* 4H-silicon carbide, Cl–Al complex (Cl_C–Al_Si), 4H polytype, charge +1, spin 1/2, on the hexagonal site of C and the hexagonal site of Si, about Cs symmetry, nucleus: Si with 3 C at 1.83 Å, 1 Cl at 2.48 Å and 3 Si at 2.62 to 2.64 Å, with the most spin: HSE06 (remark: the isotropic part lacks core polarization) Si-29 contact hyperfine constant -112 MHz, ²⁹Si dipolar hyperfine coupling T (A∥ = a_iso + 2T) -44.9 MHz